First-principles data

With PET-OMat-S (machine-learned potential), we obtain for ordered In₀.₅Ga₀.₅P₀.₅As₀.₅ [R3m, rhombohedral] (+0.5% (0001) biaxial strain) a strain energy of 0.499 meV per atom and an average in-plane normal stress (+ tensile, − compressive) of 0.614 GPa.